DFT results

| Crystal | Symmetry | Method | Average volume per atom [Å3/atom] |
|---|---|---|---|
| Ra4ZrTi2SnO12 | R3m | HSE06 | 14.0 |
| RbBC4N4 | I41/a | r²SCAN | 18.6 |
| hafnium tungstate (HfW2O8) | P-3m1, No. 164 | optB86b-vdW | 16.1 |
| Nb6PbS8 | P-3, No. 147 | GGA-PBEsol | 17.5 |
| Hf6CO | P-31c | r²SCAN | 17.6 |
| BiSr2K | Cmcm, No. 63 | r²SCAN+rVV10 | 46.5 |
| CrMgNa2O4 | Pc, No. 7 | r²SCAN+U | 13.4 |
| cubic perovskite MoPbO3 | Pm-3m, No. 221 | r²SCAN | 12.9 |
| Be2ClF7 | Cc | r²SCAN+rVV10 | 12.5 |
| černýite (copper cadmium tin sulfide) | - | r²SCAN+rVV10 | 20.9 |
| ScTi2Ru3 | P4/mmm | GGA-PBEsol | 14.7 |
| Sn7SiO4 | C2, No. 5 | r²SCAN | 25.2 |